ordered Na0.5Li0.5Ta0.5Nb0.5S3 (space group #146) | PBE (remark: doubtful: the cell and its end members may not have kept one structure) | E_mix (ref. Li2TaNbS6 and Na2TaNbS6, both R3): 10.51 meV atom⁻¹